1. MnPd2In (Fm-3m), at 2.5 GPa: PBEsol total magnetic moment per atom 1.03 Bohr magnetons per atom
2. FeMnPt (Imm2), using the MnFeNi cell parameters: r2SCAN total magnetic moment per atom 2.07 Bohr magnetons per atom